Calculated properties

crystal & space group & case & method & surface energy σ [J/m²] \\
\hline
trigonal Mg$_2$SrSb$_2$ & P-3m1, trigonal & (0001) surface plane & DFT-r2SCAN & 0.56 \\